Calculated properties

Formula	Space group	System	Method	Remark	Result
near-interface Ge DB (three O back bonds) in nitrided GeO2 on Ge(001)	-	5.1 Å into the amorphous GeO2 from interface 1, total charge 0, reaction: Ge• + HF → Ge-F + H	HISS	one path at one site in one model; the released atom ends up bonded, not free; an end point may not be fully relaxed; the path dips below its end; not checked against measurements	energy of reaction (final minus initial state) -0.11 eV
β-Ga2O3	-	C substituting for O next to Ge substituting for Ga, net charge 0, O and Ga sites with coordination numbers 3 and 4 respectively, defect symmetry C1	PBEsol at r2SCAN's lattice	-	carbon–germanium bond distance in the defect center 1.833 Å
loss of one H atom from adsorbed CF3C(O)2CHC(CF3)O to the Ir(100) surface, leaving CF3C(O)2CC(CF3)O* and H*	-	-	RPBE//rev-vdW-DF2	-	energy barrier for the surface reaction from the adsorbed initial state 0.58 eV
diffusion of the N vacancy along the Σ3 (112)[1-10] symmetric tilt grain boundary in rock-salt TiN	-	-	GGA-PBEsol	not checked against measurements	diffusion barrier along [1-10] 2.38 eV; diffusion barrier along [11-1] 3.81 eV; migration barrier along the easiest direction, referenced to bulk -1.33 eV; migration barrier in the easiest direction minus the bulk's, plus the segregation energy -1.77 eV
interstitial H in amorphous In-Y oxide (In:Y = 5:1)	-	-	DD-PBE0	a learned potential made the glass; leaves out levels buried in the valence band	standard deviation over sites of the occupied Kohn-Sham level of H, charge -1 0.16 eV
protonolysis reaction ScHBr2(g) + H2(g) → ScH2Br(g) + HBr(g)	-	-	r2SCAN-D4//ωB97X-D3(BJ)	the same calculation in ωB97M-V missed its lab check on transition metals' reaction enthalpies	heat of reaction ΔH at 298 K 227.4 kJ/mol
β-Si3N4(0001) (clean, reconstructed surface)	-	one impact of a neutral 50 eV Ar atom, normal incidence, impact line 0.67 Å from a N atom 0.5 Å below the top and 1.64 Å from a Si atom 0.9 Å below the top, slab at 0 K, at peak force on the projectile	RPBE on r2SCAN geometries	not checked against measurements; one trajectory, not a mean	E_pot − E_pot(slab at rest, projectile at ∞) 9.89 eV
O dangling bond (backed by one Si) near the interface of SiO2 on the polar faces of 4H-SiC	-	3.3 Å into the amorphous SiO2 from interface 1, the Si face, (0001), of 4H-SiC against SiO2, total charge +1, reaction: among the atoms of O-H + H on an anion, a step that breaks Si-C, O-H and O-H and forms C-H and O-H	HISS	one path at one site in one model; a more direct path may be much lower; an end point may not be fully relaxed; more than one step, with one saddle converged; the same calculation in HSE06 missed its lab check	saddle-point energy vs. neutral dangling bond plus gaseous H2 plus a hole at E_V of 4H-SiC -3.26 eV
a-In–Ga–Zn–O with cation ratio In:Ga:Zn = 3:2:1	-	In atom (neighbours O at 2.03, 2.07, 2.14, 2.14 and 2.31 Å; nearest metal In at 3.02 Å; 2.53 Å from the defect) at an O vacancy with one H 3.1 Å away (charge 0; as H on metal; the missing O was bonded to 2 In and 2 Ga; the metals nearest to the vacant site are Zn at 2.2 Å, In at 2.2 Å, In at 2.3 Å, In at 2.5 Å and Ga at 3.6 Å)	r²SCAN	not checked against measurements; a learned potential made the glass; it may ionize in a larger cell; this method's Ga and In couplings were 30 to 70% too small in two measured radicals; the isotropic part lacks core polarization; this form is never the stable one in HSE06	¹¹⁵In Fermi contact hyperfine coupling 246 MHz; weakest principal hyperfine coupling to the indium-115 nucleus 244 MHz; ¹¹⁵In hyperfine coupling tensor principal component (intermediate in magnitude) 244 MHz; principal value of A(¹¹⁵In) with the largest magnitude 250 MHz
ZrSiO4	#141	vacancy-mediated N diffusion on the O sublattice, path: the lowest for long-range travel, charge -1	GGA-PBEsol	a rival form or path lies close; not checked against measurements	migration volume (positive if pressure raises the barrier) 8.0 Å3; rate of change of the diffusion barrier with equibiaxial tensile strain in the (001) plane -76 meV/%; (∂E_m/∂ε)_min over orientations, uniaxial stress along [100], tension positive -44 meV/%; highest change in migration barrier per unit tensile strain over all orientations, uniaxial stress along [100] -28 meV/%
periclase (MgO)	-	N substituting for O, total magnetic moment 0 μB for q = +3 and 1 μB for q = +2	HSE	it has rearranged away from the named sites; a lower electronic state was found; one charge is never the lowest (negative U); such energies were too low in their lab check	vertical emission energy for recombination of a conduction band electron with the defect in charge state +3 1.60 eV; vertical excitation energy from the VBM to the defect level, initial charge state +3 4.94 eV
amorphous Ga-Zn oxide (Ga:Zn = 5:1)	-	O atom (bonded to 3 Ga at 1.81 to 1.99 Å), defect-free, quenched sample 8	HSE06 on r2SCAN geometries	such values missed their lab check; a learned potential made the glass	¹⁷O C_Q 4.59 MHz
fluorinated m-HfO2(001) with 7.6 bridging F/nm²	-	F atom (in C4F5; bonded to C, and to Hf of the surface) of reacted hexafluorobutadiene (split into C4F5 (on Hf and O) and F (on Hf)), coverage = 0.95/nm2	PBEsol ΔSCF on r2SCAN+rVV10 geometries	its lab check passed, but had no case like this; one of several forms of this termination; the surface is metastable, as it has a lower form; other products may be lower	BE(F 1s) relative to E_vac of the surface prior to adsorption (single-line experimental calibration) 693.38 eV
quartz (SiO2)	#154	Zr substituting for Si next to a Cu interstitial defect, energetically preferred configuration in each charge state	DD-r2SCAN	the supercell may bias an open shell's anisotropy; not checked against measurements	min eig(P_ij), elastic dipole tensor, q = +2, E_F − E_VBM = 0 (positive for expansion) -6.3 eV; middle of the three eigenvalues of the elastic dipole P, charge state q = +2, Fermi level pinned at the VBM, P > 0 for expansion 1.9 eV; largest principal value of the elastic dipole tensor in charge state +2 with the Fermi level at the VBM (positive for lattice expansion) 13.6 eV
amorphous InGaZnO4 with 6.9 OH per nm²	-	C atom (in C6H15O3Ti; bonded to 3 H and C; one of 4 alike) of the adsorbed product of the step O-Ti(OiPr)3* + H2O → O-Ti(OH)(OiPr)2* + iPrOH (earlier: Ti(OiPr)4 binds at O-H and loses OiPr as iPrOH), coverage 0.86 per nm²	r2SCAN on r2SCAN+rVV10 geometries	one small patch, and a learned potential made the glass; the surface is metastable, as it has a lower form; the product may have lower forms	Bader effective charge of carbon in the ground state -0.02 e; Bader atomic charge q(C) in the core-hole final state, hole charge counted -1.11 e; Bader electron gain ΔN of the adsorbate in response to core ionization (overestimates the transferred charge) 0.15; difference between the highest and lowest initial-state C 1s shifts of like atoms 0.16 eV
bare Ti(0001) substrate	-	ordered monolayer of the amine C12H27N (R-NH2 → RNH2*, R = dodecyl)	BEEF-vdW on rev-vdW-DF2 geometries	not checked against measurements; r2SCAN+rVV10's magnetism here may be an artefact; a small difference, which magnifies errors; at one density or more, without spin, though the layer may be magnetic	ΔE_rxn per additional molecule for a coverage change from 3.85 to 4.49 nm⁻² (exothermic if negative) -1.9 eV; ΔE_rxn per additional molecule for a coverage change from 4.49 to 5.39 nm⁻² (exothermic if negative) 0.5 eV
gas-phase ligand exchange Rh(EtCp)(cod) + AlCl3 → Rh(cod)Cl + Al(EtCp)Cl2	-	cod: 1,5-cyclooctadiene	r2SCAN-D4//ωB97X-D3(BJ)	not checked against measurements	TS enthalpy at 298 K relative to separated reactants (singlet pathway, step 1 of 2) -14.4 kJ/mol
gaseous MoCl4(NEtMe)	-	name: tetrachloro(ethylmethylamido)molybdenum	binary-encounter-Bethe (BEB) theory on G0W0 levels//ωB97X-D3(BJ)	not checked against measurements	σ_ion (total, electron impact, 70 eV) 30.2 Å²; σ_ion (total, electron impact, 100 eV) 29.1 Å²; σ_ion (total, electron impact, 200 eV) 22.6 Å²; σ_ion (total, electron impact, 500 eV) 13.1 Å²; σ_ion (total, electron impact, 1000 eV) 7.88 Å²
a-In–Ga–Zn–O with cation ratio In:Ga:Zn = 10:1:1	-	O atom (bonded to 3 In; 2.66 Å from the defect) at an O vacancy with one H 3.6 Å away (charge -1; as H on metal; the missing O was bonded to 3 In and 1 Zn; the metals nearest to the vacant site are In at 1.7 Å, In at 2.0 Å, In at 2.3 Å, In at 3.5 Å and In at 3.9 Å)	HSE06 on r2SCAN geometries	such values missed their lab check; a learned potential made the glass; it may ionize in a larger cell; metals trap two of the electrons, and in HSE06 such forms are almost never as stable as charge +1	¹⁷O C_Q 5.36 MHz
InN:C (P6₃mc) with [C] = 8.9×10²⁰ cm⁻³ (2.78% of In sites)	-	q = 0 dopants in a periodic supercell, undoped-host r2SCAN lattice parameters, site symmetry C_s, scalar-relativistic	TASK on r2SCAN geometries	not checked against measurements	Fermi-surface band velocity as a fraction of the undoped band's, corrected for folding by the dopant superlattice 0.87; Fermi-surface spectral weight of the unfolded band 77 %; C contribution to the band at the Fermi level 2.6 %; projection of the pristine host band onto the atom the dopant replaces, at the Fermi surface 1.1 %
rocksalt Al0.75Sc0.25N co-doped with 2.08% Be on the cation sublattice and 2.08% O on the anion sublattice	-	σ = 0, single SQS configuration, Al35Sc12BeN47O	GGA-PBEsol	not checked against measurements	cell parameter a 4.170 Å
Ru	#194	cobalt impurity atom on the (0001) facet, unreconstructed vicinal (01-19), alternating A/B steps, avg. terrace width 10.5 Å, substitution site: edge Ru of close-packed A step (square microfacet), 1 Co/8.1 Å of step	GGA-PBEsol	-	magnetic moment on the Co atom 1.3 μ_B
amorphous Ga-Zn-O with Ga:Zn = 1:5	-	O atom (bonded to 1 Ga and 2 Zn; 2.73 Å from the defect) at an O vacancy (charge 0; the missing O was bonded to 4 Zn; nearest metals Zn at 1.5 Å, Zn at 1.5 Å, Zn at 1.9 Å, Zn at 2.4 Å and Zn at 3.4 Å)	HSE06 on r2SCAN geometries	such values missed their lab check; a learned potential made the glass	¹⁷O C_Q 3.77 MHz
BN	#216	N-site vacancy next to a H interstitial defect, charge +1, spin 1/2, about C3v symmetry, nucleus: B with 1 H at 1.22 Å and 3 N at 1.54 Å, 1.22 Å from the atom with the most spin	r2SCAN on HSE06 geometries	-	C_Q(¹¹B) -0.72 MHz; Voronoi spin population of the atom 0.138 electrons